Formula, Case, Method, Remark, Result
the reactant complex of the gas-phase protolysis Ir(MeCp)(cod) + HCl → Ir(cod)Cl + MeCpH, "singlet; MeCpH: 1-methylcyclopentadiene, cod: 1,5-cyclooctadiene", ωB97X-D3(BJ), -, molar entropy at 298 K and 1 bar referenced to the isolated reactants -138.3 J/(mol K); Hirshfeld charge of the first reactant fragment 0.06 e
stepped Cu(100) with a single Cu adatom and a close-packed step having Ge at every second edge position, -, DFT-PBEsol, the same calculation in r2SCAN+rVV10 missed its lab check on metal adatoms; the added element's arrangement is assumed, "adatom adsorption energy at the lower step edge, referenced to the isolated atom (negative if bound) -3.691 eV"
amorphous In2O3, "O atom (bonded to 3 In at 2.09 to 2.12 Å), defect-free, quenched sample 3", LAK on r2SCAN geometries, such values missed their lab check; a learned potential made the glass, NQCC C_Q for ¹⁷O 3.82 MHz
nitrogen substituting for oxygen in amorphous indium zinc oxide with In:Zn = 1:2, "at an O site originally bonded to Zn at 2.00 Å, In at 2.08 Å, Zn at 2.09 Å, In at 2.09 Å", DFT-HSE06, "a learned potential made the glass; not checked against measurements, and a related check on crystals missed; a single hole may be bound too weakly; one site in one model; may include the glass's own relaxation; includes a lasting rearrangement of the glass", donor ionization energy (1+/0) 0.06 eV; trap depth Ec − Et (0/1-) 0.61 eV; trap level Et − Ev (1+/0) 2.04 eV; acceptor ionization energy (0/1-) 1.49 eV